Calculations on a substrate-free Hf0.5Zr0.5O2 film with a thickness of 8 cation layers, cut parallel to the (011) plane of the polar Pca21 crystal (c-axis polarization, plane-by-plane Hf/Zr alternation, 1 extra Cl⁻ on the + surface and as many extra H⁺ on the − surface per 37 Å² cell) with HSE06 on r2SCAN+rVV10 geometries (remark: not checked against measurements; the bare film is only metastable) yield a reaction energy relative to the bare film per pair of charges added to the surfaces, with uptake of HCl (negative if favorable) of -2.992 eV.
Calculations on a substrate-free HfO2 film with a thickness of 2 cation layers, cut parallel to the (001) plane of the polar Pca21 crystal (top and bottom surfaces each with 2 adsorbed H2O per 26 Å² cell, polar direction c) with LDA on r2SCAN+rVV10 geometries (remark: the same calculation in r2SCAN+rVV10 missed its lab check; includes the effect of the field from its faces' net charge; it may have no barrier to the lower form; rough, as the bare film leaves this phase; only metastable) yield an adsorption energy per H2O relative to the bare film (negative if favorable) of -1.738 eV.